Calculated properties

Formula & Symmetry & Method & Remark & Electronic density of states near the Fermi level (within about 0.4 eV) [states/eV per atom] \\
\hline
hexagonal W$_2$MoReS$_8$ & P$\bar{6}$m2 & GFN1-xTB (tight binding) & doubtful: it relaxed to a cell whose proportions differ from the given one's by over 8% & 0.222 \\